Calculated properties

We ran r²SCAN on SrAs3 (2 0 1) in C2/m, monoclinic and found that its surface energy is 0.6 J/m².
We ran r²SCAN on Sr2Tc3O8 (1 0 0) in Cmmm, orthorhombic (remark: may be polar) and found that its surface energy is 1.3 J/m².
When the (110) surface of LuCr2Zn4 in I4/mmm is calculated with r²SCAN, the surface energy is 1.5 J/m².
We ran r2SCAN+rVV10 on Cs2SrCdI6 (21-30) in P-3m1, trigonal (remark: perhaps lowered by a distortion) and found that its surface energy is 0.1 J/m².
We ran r²SCAN on Mg3Hf5B8 (0001) in P-3m1, trigonal and found that its surface energy is 0.8 J/m².
We ran r²SCAN on Ni4AlAs3 (10-13) in P-6m2, hexagonal (no spin) and found that its surface energy is 1.0 J/m².
We ran r2SCAN+rVV10 on the (001) surface of BaWSe4 in Pnma and found that its surface energy is 0.2 J/m².
When SrMn3O4 (2 2 1) in P-43m, cubic is calculated with r2SCAN+U (remark: may be polar), the surface energy is 0.9 J/m².
We ran r²SCAN on the (10-1) surface of Zr3S in Cm and found that its surface energy is 1.1 J/m².
When WFeB (0 0 1) in Pnma, orthorhombic is calculated with r²SCAN, the surface energy is 3.2 J/m².
We ran r²SCAN on BaLa3Y2ScHfO12 (2 1 -2) in P-1, triclinic and found that its surface energy is 1.1 J/m².
We ran r²SCAN on Ag2S (1 0 2) in Cmcm, orthorhombic and found that its surface energy is 0.3 J/m².
When the (10-11) surface of Na6WO6 in R-3 is calculated with r²SCAN, the surface energy is 0.6 J/m².
We ran r²SCAN on Ta3CN (0001) in P3m1, trigonal (another cut) and found that its surface energy is 2.4 J/m².
We ran r²SCAN on the (103) surface of NdMn2SnSi in I4mm and found that its surface energy is 1.0 J/m².
We ran r2SCAN+rVV10 on Tl9BiTe6 (1 0 3) in I4/m, tetragonal and found that its surface energy is 0.4 J/m².
When Mn2RhPt (1 0 0) in I4/mmm, tetragonal is calculated with r²SCAN, the surface energy is 2.1 J/m².
We ran r²SCAN on CaBe(CO3)2 (0 1 0) in Pc, monoclinic and found that its surface energy is 0.5 J/m².
When the (10-1) surface of C2SO4F4 in P21/c is calculated with r2SCAN+rVV10, the surface energy is 0.1 J/m².
When gamma-In2Se3 (10-10) is calculated with r2SCAN+rVV10, the surface energy is 0.5 J/m².
When Mn2Al2O7 (1 0 3) in P2/m, monoclinic is calculated with r²SCAN, the surface energy is 1.3 J/m².
When C14 Laves phase TaFe2 (11-21) is calculated with r²SCAN, the surface energy is 3.0 J/m².
When TaOI2Br (1 0 0) in C2/m, monoclinic is calculated with r2SCAN+rVV10, the surface energy is 0.2 J/m².
We ran r²SCAN on Rb3Hg2 (1 1 2) in Immm, orthorhombic (remark: perhaps lowered by a distortion) and found that its surface energy is 0.1 J/m².